Calculated properties

According to r2SCAN+rVV10, KLiSnBr₆ [P3̄1c] has a band centre from the valence band top (filled shells, Br 4p) of -1.12 eV.
At the r²SCAN level, BaCu₂SiS₄ [I222] shows a band centre from the valence band top (filled shells, S 3p) of -3.93 eV.
At the r2SCAN+rVV10 level, KLiThTe₃ [Cmcm] shows a band centre from the valence band top (filled shells, Te 5s) of -9.73 eV, an electrons per atom (filled shells, Te 5p) of 4.7 and a band centre from the valence band top (filled shells, Te 5p) of -1.31 eV.
At the r2SCAN+rVV10 level, BaAl2As2 [P21/c] shows a band centre from the valence band top (filled shells, As 4p) of -2.51 eV.
According to r2SCAN+rVV10, Ga₂TeSe₂ [Cc] has a band centre from the valence band top (filled shells, Te 5p) of -2.70 eV, an electrons per atom (filled shells, Se 4p) of 4.4 and a band centre from the valence band top (filled shells, Se 4p) of -2.67 eV.
At the r2SCAN+rVV10 level, Cs2TlGeCl5 [Cmc21] shows a band centre from the valence band top (filled shells, Ge 4s) of -6.01 eV, an electrons per atom (filled shells, Ge 4p) of 1.6, an electrons per atom (filled shells, Cl 3p) of 5.5 and a band centre from the valence band top (filled shells, Cl 3p) of -2.38 eV.
At the r2SCAN+rVV10 level, In₂RuI₈ [C2/m] shows a band centre from the valence band top (filled shells, I 5p) of -2.63 eV.
At the r²SCAN level, Cu2HfTeSeS [C2/m] shows a band centre from the valence band top (filled shells, Te 5p) of -3.78 eV, an electrons per atom (filled shells, Se 4p) of 4.6, a band centre from the valence band top (filled shells, Se 4p) of -3.58 eV, an electrons per atom (filled shells, S 3p) of 4.7 and a band centre from the valence band top (filled shells, S 3p) of -4.50 eV.
According to r2SCAN+rVV10, As₂TeSe₂ [C2/m] has a band centre from the valence band top (filled shells, Te 5p) of -2.63 eV, an electrons per atom (filled shells, Se 4p) of 4.3 and a band centre from the valence band top (filled shells, Se 4p) of -2.84 eV.
According to r2SCAN+rVV10, Na₂ZrTeSe₂ [C2/m] has a band centre from the valence band top (filled shells, Se 4p) of -2.42 eV.
At the r2SCAN+rVV10 level, InIBr₂ [P1̄] shows a band centre from the valence band top (filled shells, Br 4p) of -1.89 eV.
According to r2SCAN+U+rVV10, Ga₂VCl₈ [C2/c] has a band centre from the valence band top (filled shells, Cl 3p) of -3.31 eV.
According to r2SCAN+rVV10, KCuSeBr₆ [C2] has a band centre from the valence band top (filled shells, Br 4p) of -2.46 eV.
According to r2SCAN+rVV10, SnSeCl [P1̄] has a band centre from the valence band top (filled shells, Cl 3p) of -3.09 eV.
According to r2SCAN+U+rVV10, CsMoH2Cl8 [P-1] has a band centre from the valence band top (filled shells, Cl 3p) of -1.94 eV.
At the r2SCAN+rVV10 level, CsLiTlCl₃ [P2₁/m] shows a band centre from the valence band top (filled shells, Cl 3p) of -1.74 eV.
At the r2SCAN+rVV10 level, RbAgHfTe₃ [P2₁/m] shows a band centre from the valence band top (filled shells, Te 5s) of -11.22 eV, an electrons per atom (filled shells, Te 5p) of 4.7 and a band centre from the valence band top (filled shells, Te 5p) of -2.68 eV.
According to r2SCAN+rVV10, Ba₂LuS₃Br [P4/nmm] has a band centre from the valence band top (filled shells, S 3p) of -1.48 eV, an electrons per atom (filled shells, Br 4p) of 5.7 and a band centre from the valence band top (filled shells, Br 4p) of -2.70 eV.
According to r2SCAN+rVV10, Rb3SnBr6 [R-3] has a band centre from the valence band top (filled shells, Br 4p) of -2.37 eV.
At the r2SCAN+U level, K3PuCl6 [R-3] shows a band centre from the valence band top (filled shells, Cl 3p) of -2.68 eV.
According to r2SCAN+rVV10, LaCuSe₂ [P2₁/c] has a band centre from the valence band top (filled shells, Se 4p) of -3.38 eV.
At the r²SCAN level, AgCrHfS₄ [Imma] shows a band centre from the valence band top (filled shells, S 3p) of -3.17 eV.
According to r2SCAN+rVV10, C₃H₉In [R3̄] has a band centre from the valence band top (filled shells, H 1s) of -5.62 eV.
At the r2SCAN+U level, Cs3PuBr6 [P21/c] shows a band centre from the valence band top (filled shells, Br 4p) of -1.85 eV.
According to r2SCAN+rVV10, CsRhP₂S₇ [C2] has a band centre from the valence band top (filled shells, S 3p) of -2.93 eV.
At the r2SCAN+U level, Cs2NaCeBr6 [Fm-3m] shows a band centre from the valence band top (filled shells, Br 4p) of -2.39 eV.
At the r2SCAN+U+rVV10 level, RbTlCoBr₄ [P2₁/m] shows a band centre from the valence band top (filled shells, Co 3d) of -3.06 eV, an electrons per atom (filled shells, Br 4p) of 5.5 and a band centre from the valence band top (filled shells, Br 4p) of -1.41 eV.
According to r2SCAN+rVV10, Pa2SeCl8 [C2/m] has a band centre from the valence band top (filled shells, Cl 3p) of -2.35 eV.
At the r2SCAN+rVV10 level, Li₂PbTcCl₈ [P1̄] shows a band centre from the valence band top (filled shells, Cl 3p) of -2.15 eV.
At the r2SCAN+rVV10 level, CsInTe₂ [C2/c] shows a band centre from the valence band top (filled shells, Te 5s) of -10.10 eV, an electrons per atom (filled shells, Te 5p) of 4.6 and a band centre from the valence band top (filled shells, Te 5p) of -1.33 eV.
According to r2SCAN+rVV10, Cu₂SnTe₂ [C2/c] has a band centre from the valence band top (filled shells, Te 5s) of -11.96 eV, an electrons per atom (filled shells, Te 5p) of 4.5 and a band centre from the valence band top (filled shells, Te 5p) of -3.55 eV.
According to r2SCAN+rVV10, Rb₂PuTe₃ [C2/m] has a band centre from the valence band top (filled shells, Te 5s) of -9.57 eV, an electrons per atom (filled shells, Te 5p) of 4.6 and a band centre from the valence band top (filled shells, Te 5p) of -1.12 eV.